Simulation summary

ScIn<sub>6</sub>GaN<sub>8</sub> in C2/m, neutral interstitial nitrogen (N<sub>i</sub>), 32-atom cell, from the pure elements
functional: DFT-PBEsol
defect formation energy: 2.18 eV

Zr<sub>2</sub>Pd<sub>2</sub>AlSb in I-42d
functional: DFT (r2SCAN)
remark: doubtful
hole mass (harmonic mean over directions): 0.914 m_e

ZrAuIn in P6<sub>3</sub>/mmc, neutral zirconium-on-gold antisite defect (ZrAu), 36-atom cell
functional: DFT (r2SCAN)
density of states within about 0.4 eV of the Fermi level: 0.506 states/eV per atom

Pt<sub>4</sub>Pd<sub>3</sub> in Immm, neutral platinum vacancy (VPt) (next to 5 Pd and 7 Pt), 35-atom cell, Pd-rich
functional: hybrid DFT (HSE06)
remark: doubtful: it includes the strain energy of another functional's geometry
defect formation energy: 1.03 eV

Ba<sub>2</sub>Ca<sub>2</sub>MnCoN<sub>4</sub> in Cm
functional: PET-OMat-S (machine-learned potential)
bulk modulus: 53 GPa

CaAg<sub>2</sub>In in P6<sub>3</sub>/mmc, (10-10) slab, 8.2 Å film
functional: hybrid DFT (HSE06)
remark: doubtful: it includes the strain energy of another functional's geometry
surface energy: 0.92 J/m²

VAlF<sub>5</sub> in Immm, (001) slab, 3.8 Å film
functional: DFT (r2SCAN)
ionization potential: 7.74 eV

TaPd in P4/nmm, sodium incorporated on the tantalum sublattice (NaTa), 1 in 16
functional: DFT (r2SCAN)
substitution energy: 2.11 eV

YAgS2 in P3m1, neutral Y-on-Ag antisite, 36-atom cell
functional: r2SCAN+D3(BJ)-ATM
calculated widest gap near the Fermi level: 2.341 eV
calculated gap between filled and empty levels: 0.000 eV

gamma-TeO2 in P212121, Y substituting for Te, 1 in 8
functional: SevenNet-0 (machine-learned potential)
substitution energy: -6.03 eV

LaRu<sub>2</sub>Sb<sub>2</sub>, (101)-cut slab, about 8 Å thick (on the ordered crystal's own axes), with Bi for the outermost Sb
functional: hybrid DFT (HSE06)
calculated band gap: 0.00 eV

Al3InO6 in Cm
functional: mBJ
mean electron mass: 0.43 electron masses

Rb<sub>2</sub>P<sub>2</sub>MnS<sub>6</sub> in P2<sub>1</sub>/c
functional: DFT (LDA)
remark: doubtful: it includes the strain energy of another functional's geometry
energy of formation: -0.80 eV per atom

YFeGe in I4/mmm, (100) slab, 4.0 Å film
functional: DFT-PBEsol
density of states within about 0.2 eV of the Fermi level: 1.096 states/eV per atom
spin polarisation near the Fermi level: -25.30 %
largest spin moment on one atom: 2.057 μB

LaNi<sub>2</sub>Ga in P6<sub>3</sub>/mmc, (10-10) slab, 3.6 Å film
functional: DFT-PBEsol
work function: 3.10 eV

Hf3ZrCN2 in R3m, P substituting for N (next to 6 Hf), 1 in 8
functional: r2SCAN+rVV10
density of states within about 0.4 eV of the Fermi level: 0.437 states/eV per atom

Ta<sub>3</sub>Pt in Pm-3n, neutral tantalum vacancy (VTa), 32-atom cell
functional: DFT (r2SCAN)
mean outward shift of the defect site's first shell of neighbours: -0.029 Å
largest shift of a host atom: 0.143 Å

RbAlC2O6 in R-3, neutral Al vacancy, 40-atom cell
functional: DFT-PBEsol
net spin moment of the cell: 3 μB
largest spin moment on one atom: 0.196 μB

MgCd2SSe2 in Cmc21, (010) surface, 3.6 Å film
functional: PBEsol+D3
electron affinity: 3.64 eV

ScOsGe in P-62m, (10-10) surface, 6.0 Å film
functional: hybrid DFT (HSE06)
density of states within about 0.2 eV of the Fermi level: 0.567 states/eV per atom

Au<sub>9</sub>AgIn<sub>2</sub> in P4/mmm, neutral gold vacancy (VAu) (site 3 of 4), 24-atom cell
functional: SG4
density of states within about 0.4 eV of the Fermi level: 0.319 states/eV per atom

RbFeO6I in P312, (11-20) surface, 10.1 Å film
functional: DFT-PBEsol
ionization potential: 6.35 eV

α-ZrSi in Pnma, (110) slab, 6.6 Å film
functional: hybrid DFT (HSE06)
density of states within about 0.2 eV of the Fermi level: 0.284 states/eV per atom

Al<sub>5</sub>P<sub>2</sub>Sb<sub>3</sub> in Imm2, neutral antimony-on-aluminum antisite defect (SbAl) (next to 1 P and 3 Sb), 30-atom cell, from the pure elements
functional: hybrid DFT (HSE06)
remark: doubtful: it includes the strain energy of another functional's geometry
defect formation energy: 2.38 eV

ScNi<sub>2</sub>P<sub>2</sub> in I4/mmm, neutral nickel-on-scandium antisite defect (NiSc), 25-atom cell, from the pure elements
functional: vdW-DF2
remark: doubtful: it includes the strain energy of another functional's geometry
defect formation energy: 2.80 eV

SnZrBr<sub>6</sub> in C2/m, 2D form, 2 layers
functional: MGGAC
remark: doubtful
hole mass (harmonic mean over directions): 0.311 m_e

Nb<sub>2</sub>W<sub>3</sub>Mo<sub>4</sub> in P-3m1, (0001) slab, 16.6 Å film
functional: hybrid DFT (HSE06)
remark: doubtful: it includes the strain energy of another functional's geometry
surface energy: 3.67 J/m²

Nb<sub>4</sub>BC<sub>7</sub> in P-6m2
functional: DFT (r2SCAN)
energy of formation: 0.49 eV per atom

Mo<sub>4</sub>S<sub>5</sub>Te<sub>3</sub> in Pm, selenium incorporated on the tellurium sublattice (SeTe) (site 1 of 3), 1 in 6
functional: r2SCAN+D3(BJ)
lattice constant a: 5.665 Å
lattice constant b: 3.287 Å
lattice constant c: 13.28 Å
mean distance from the doped site to its 3 nearest neighbours: 2.525 Å
change in volume per atom: -1.550 %

Ru2CoAl2 in I4/mmm, (001) surface, 7.0 Å film
functional: DFT-PBEsol
density of states within about 0.2 eV of the Fermi level: 0.886 states/eV per atom
spin polarisation near the Fermi level: -30.26 %
largest spin moment on one atom: 1.840 μB
orbital moment of the most magnetic element: 0.107 μB

TiSi<sub>7</sub>C<sub>8</sub> in Cm, neutral interstitial titanium (Ti<sub>i</sub>), 64-atom cell, from the pure elements
functional: DFT-PBEsol
remark: doubtful: the cell isn't fully relaxed
defect formation energy: 3.75 eV

Zr2Se3Te in C2/m, sheet, 1 layer
functional: PET-OMAD-S (machine-learned potential)
remark: doubtful: it includes the strain energy of another functional's geometry
energy of formation: -1.20 eV per atom